PET-OMAD-S (machine-learned potential) gives a 2D slab of Zn3SiGe2S9 (remark: doubtful: the cell and its end members may not have kept one structure) an enthalpy of mixing from the two-dimensional end members ZnSiS3 and ZnGeS3 of the same structure type of -7.005 meV atom⁻¹.